Computed values

formula, symmetry, case, method, remark, result
Si-rich antiphase boundary on (0 0 1) with displacement vector 1/3[0 0 1] in C11b WSi2, -, -, r2SCAN meta-GGA, not checked against measurements, antiphase boundary energy (at the chemical potential of elemental Si) 3.811 J/m²
gaseous NbF4(NHMe2), -, name: (dimethylamine)tetrafluoroniobium, ωB97M-V//ωB97X-D3(BJ), not checked against measurements; a ground state's spin is unsure, adiabatic electron affinity 0.59 eV
4H-SiC, P63mc, "As on Si's site next to vanadium (V, which isn't a vacancy) on Si's site, 4H polytype, charge 0, spin 1, on the hexagonal site of Si and the quasi-cubic site of Si, about Cs symmetry, nucleus: V with 4 C at 2.01 to 2.07 Å, part of the defect and with the most spin", PBEsol on HSE06 geometries, -, net spin on the atom (in its Voronoi cell) 1.690 electrons
am-In2O3, -, "O atom (bonded to 4 In; 3.28 Å from the defect) at an O vacancy (charge 0; the missing O was bonded to 4 In; nearest metals In at 1.8 Å, In at 1.9 Å, In at 2.2 Å, In at 2.9 Å and In at 3.5 Å)", r2SCAN meta-GGA, such values missed their lab check; a learned potential made the glass; it may ionize in a larger cell, quadrupole coupling C_Q of ¹⁷O 2.64 MHz; field-gradient asymmetry η 0.57
C, "Fd-3m, no. 227", "In at a substitutional site (In(C)), charge +1, spin 1, about C3v symmetry, nucleus: C with 4 C at 1.48 to 1.56 Å, 1.48 Å from the atom with the most spin, mean of 3 alike", r2SCAN on HSE06 geometries, -, net spin on the atom (in its Voronoi cell) 0.003 electrons
a shorted capacitor of tetragonal (P4mm) PbZr0.5Ti0.5O3 (001) between Pd(001) electrodes, -, "17 cation planes thick, ending in (Zr,Ti)O2, ordered alloy, fcc Pd strained to fit the film, abrupt single-domain model", TASK on r2SCAN+rVV10 geometries, the same calculation in r2SCAN+rVV10 missed its lab check; sensitive to spin; includes any change in the interface's bonding, change in the electron barrier on polarization switching (pointing away from the electrode minus toward it) 1.38 eV
bare Pt(111) substrate, -, "ordered monolayer of the carboxylic acid C13H26O2 (R-COOH → RCOO* + ½ H2, R = dodecyl), molecular coverage 3.75 nm⁻², 1 per periodic cell", rev-vdW-DF2, not checked against measurements, "reaction energy per molecule (from the uncoated surface and the gas, negative if favourable) -1.22 eV; reaction energy per area (from the uncoated surface and the gas, negative if favourable) -4.6 eV/nm²; work function of the uncoated surface 5.99 eV"
gaseous SF4Cl, -, name: chlorotetrafluorosulfur, binary-encounter-Bethe (BEB) theory on G0W0 levels//ωB97X-D3(BJ), not checked against measurements, electron energy at the peak of the ionization cross section 100 eV
"TiSi2(111) surface reaction Ti(CH3)Cl3* → Ti(CH3)Cl2* + Cl* (C54 structure, Si-terminated slab, 5.9 at./nm² of preadsorbed I)", -, A = 1.36 nm², rev-vdW-DF2, the layer has a lower arrangement that the search missed, Ti-Cl distance in the transition state (breaking bond) 3.20 Å; magnitude of the transition state's imaginary frequency (rigid slab) 6 cm-1; net Bader charge on the adsorbate in the transition state -0.31 e; zero-point correction to the forward barrier 0.00 eV
a free-standing (010) film of 6 cation layers cut from polar orthorhombic (Pca21) ZrO2, -, "polar axis c, 2×1 cell, bare, doped with 1 Ge for Zr per 54 Å² cell, dopants in the outermost cation layer", r2SCAN+rVV10, not checked against measurements, solution energy (taking up rutile GeO2 and giving off monoclinic ZrO2) -0.188 eV per Ge; change on doping in the vacuum-level step (face near the dopants minus far face) -0.19 eV
a-InGaO (In:Ga = 1:1), -, "O atom (bonded to 2 In and 2 Ga; 3.00 Å from the defect) at interstitial H (charge -1; as a hydroxyl; nearest metals In at 2.4 Å, Ga at 2.6 Å, In at 2.8 Å, Ga at 3.1 Å and Ga at 3.3 Å)", HSE06 on r2SCAN geometries, "such values missed their lab check; a learned potential made the glass; metals trap two of the electrons, and in HSE06 such forms are almost never as stable as charge +1", quadrupole coupling C_Q of ¹⁷O -2.70 MHz
hydroxylated α-Al2O3(0001) termination with 15.3 μ-OH/nm², -, "C atom (in a molecule with no bond to the surface; bonded to H, C and N; one of 2 alike) of intact adsorbed 1,3-dimethylimidazol-2-ylidene, 0.73 nm⁻² coverage", PBEsol ΔSCF on r2SCAN+rVV10 geometries, not checked against measurements, "core-level C 1s binding-energy shift (relative to C bonded to H, C and N in gaseous IMe) -0.27 eV"
the reaction Ni(iPr-amd)2(g) + 1/2 [AlCl3]2(g) + 1/2 H2(g) → NiAl(s) + 2 CH3CH(CH3)NC(CH3)NC(CH3)CH3(g) + 3 HCl(g), -, "iPr-amd: N,N'-diisopropylacetamidinate", RPBE//rev-vdW-DF2, "this method missed its lab check, putting depositions too far uphill", electronic reaction energy 2.16 eV; reaction free energy with each gas at 1 bar (200 °C) -0.59 eV; reaction free energy with each gas at 1 bar (300 °C) -1.09 eV; reaction free energy with each gas at 1 bar (400 °C) -1.58 eV
S diffusion along the Σ7(321)[-111] STGB in fcc Cu, -, -, RPBE, the same calculation in r2SCAN missed its lab check, migration barrier of the pair of substitutional S and a vacancy on Cu sites (along [-111]) 0.79 eV; migration barrier of the pair of substitutional S and a vacancy on Cu sites (along [1-45]) 0.79 eV
a-InZnO (In:Zn = 1:2), -, "O atom (bonded to 2 In and 2 Zn; 2.81 Å from the defect) at an O vacancy holding one H (charge -1; as H on metal; the missing O was bonded to 5 Zn; nearest metals Zn at 1.8 Å, Zn at 1.9 Å, Zn at 2.1 Å, Zn at 2.2 Å and Zn at 2.3 Å)", LAK on r2SCAN geometries, "such values missed their lab check; a learned potential made the glass; it may ionize in a larger cell; metals trap two of the electrons, and in HSE06 such forms are almost never as stable as charge +1", quadrupole coupling C_Q of ¹⁷O -1.38 MHz
gaseous TeH(hmds), -, name: (bis(trimethylsilyl)amido)hydridotellurium, ωB97X-D3(BJ), -, Te-H distance (center to ligand) 1.664 Å; Te-N distance 2.010 Å; H-Te-N angle 97 degrees
cubic O3Sc2, -, "N replacing O next to Mg replacing Sc (N(O)–Mg(Sc)), charge 0, C1 symmetry, atom: the defect's Mg, with 5 O as neighbours", r2SCAN meta-GGA, -, "on-site force constant (stiffest axis, with all other atoms held) 12.4 eV/Å²; on-site force constant (middle axis, with all other atoms held) 10.1 eV/Å²; on-site force constant (softest axis, with all other atoms held) 7.97 eV/Å²"
clean NiSi(010) surface (indexed in Pnma with b as the shortest axis), -, "C atom (bonded to O and Ni) of intact adsorbed Ni(CO)4, 0.89 nm⁻² coverage", RPBE ΔSCF on r2SCAN+rVV10 geometries, "its lab check passed, but had no case like this; the thin slab distorts; the surface is metastable, as it has a lower form; partly dissociated, with a bond stretched by over 18%; at best metastable, as a reacted form is lower", "core-level C 1s binding energy (from the Fermi level, calibrated to one measured line) 286.19 eV"
clean rutile SnO2(110) slab, -, "ordered monolayer of the carboxylic acid C9H18O2 (R-COOH → RCOO* + H*, R = octyl, H* on a surface anion), molecular coverage 2.33 nm⁻², 1 per periodic cell", optB88-vdW on rev-vdW-DF2 geometries, this kind of calculation missed its lab check; sensitive to the slab's thickness; such changes were mostly too negative, "change in work function on coating (the step in the vacuum level, with no band bending) -1.94 eV"
the gas-phase ligand exchange Mo((CH3)3CN)2Cl2 + Si2H6 → MoH((CH3)3CN)2Cl + SiH3SiH2Cl, -, -, r2SCAN-D4//ωB97X-D3(BJ), not checked against measurements, reaction enthalpy at 298 K 48.0 kJ/mol
reaction 3 MoO2Br2(g) + 2 Si2H6(g) → Mo(s) + 2 MoOBr3(g) + 4 SiO(g) + 6 H2(g), -, -, r2SCAN+rVV10//rev-vdW-DF2, "this method missed its lab check, putting depositions too far uphill", electronic reaction energy 6.63 eV; reaction free energy with each gas at 1 bar (200 °C) 1.93 eV; reaction free energy with each gas at 1 bar (300 °C) 1.03 eV; reaction free energy with each gas at 1 bar (400 °C) 0.13 eV
reaction Ir(EtCp)(chd)* + O* → Ir(cyclo[C(CHCH3)CHCHCHCH])(chd)* + OH* on Ir(211) precovered with 7.7 O per nm², -, "1.82 nm² cell, chd: 1,3-cyclohexadiene", optB88-vdW//rev-vdW-DF2, the same calculation in rev-vdW-DF2 missed its lab check on clean surfaces' barriers; the clean surface's cell may differ in width, "energy of the transition state less that on the clean surface, both relative to the gas 3.59 eV"
CH3CH2O adsorbed on Ru(0001) precovered with 5.9 Cl per nm², -, 1.02 nm² cell, rev-vdW-DF2, -, net Bader charge on the adsorbate -0.42 e; work function change on adsorption -0.40 eV; highest harmonic wavenumber of the adsorbate 3039 cm-1
adlayer of CO on Al-terminated D023-ZrAl3(110), -, A = 1.47 nm², r2SCAN+rVV10//rev-vdW-DF2, not checked against measurements, mean adsorption energy per adsorbate (negative if bound) (12.2 per nm²) -0.77 eV
a single Ti adatom at a B step (with a triangular microfacet) of Rh(111), -, -, DFT (PBEsol), the same calculation in r2SCAN+rVV10 missed its lab check on metal adatoms, "adsorption energy at the step's foot, from the free atom (negative if bound) -7.659 eV"
a-In–Ga–Zn–O with cation ratio In:Ga:Zn = 1:4:1, -, "O atom (bonded to 3 Ga and 1 Zn; 2.39 Å from the defect) at an O vacancy holding two H (charge +2; as one H on metal and a hydroxyl; the missing O was bonded to 1 In, 1 Ga and 2 Zn; nearest metals Zn at 1.9 Å, Zn at 2.0 Å, Ga at 2.2 Å, In at 2.4 Å and Ga at 3.5 Å)", LAK on r2SCAN geometries, such values missed their lab check; a learned potential made the glass; the structure isn't a minimum in HSE06, quadrupole coupling C_Q of ¹⁷O -1.27 MHz
AlAs4In3, "P-43m, no. 215", "interstitial Li (Li(i)), ordered alloy, under the most favorable growth conditions for the defect, Δμ_Li = -0.92 eV relative to the elemental phase", r2SCAN+rVV10 with HSE06 band edges, a lower state may be missing; not checked against measurements, formation energy with Fermi level at valence band top (charge +1) -0.61 eV; formation energy with Fermi level in mid gap -0.09 eV
Si at the Σ9 (114)[1-10] symmetric tilt grain boundary in bcc W, -, "substitutional (W replaced), solute loading 2.35 atoms per nm²", PBEsol + Landauer transport, the same calculation in r2SCAN missed its lab check on pure metals' clean boundaries; may not be converged; the boundary changed form in its last relaxation, specific resistance added to the clean boundary's 0.1 fΩ m²; specific resistance 1.33 fΩ m²; mean electron reflection probability 55.9 %; Landauer conductance per area 0.4202 ×10¹⁵ S/m²
Si DB backed by three N atoms near the GaN(1-100)/Si3N4 interface, -, "in the amorphous Si3N4, 5.0 Å away from interface 2", r2SCAN meta-GGA, one site in one model; shallow levels aren't counted, stable charge across the gap of GaN 1 e
heavily O-doped Si3Ge (P-4m2) with 6.25% substitution on the Ge sublattice (7.5×10²⁰ cm⁻³), -, "ordered alloy, periodic array of neutral dopants, at the undoped r2SCAN lattice, site symmetry mm2, no spin-orbit coupling", r2SCAN meta-GGA, not checked against measurements; one dopant per cell can't show mixed charge states, number of free carriers per dopant in the host's bands 0.00
a-InGaO (In:Ga = 1:2), -, "Ga atom (bonded to 5 O at 1.86 to 2.34 Å), defect-free, melt-quenched sample 6", r2SCAN meta-GGA, such values missed their lab check; a learned potential made the glass, quadrupole coupling C_Q of ⁷¹Ga -11.5 MHz; field-gradient asymmetry η 0.85
zinc-blende ZnSe, F-43m, "interstitial H, net spin 1 μB at charge 0 and 0 μB at charge -1", r2SCAN meta-GGA, one charge is never the lowest (negative U); such values missed their lab check, "relaxation energy (charge -1, from the geometry of charge 0) 0.99 eV"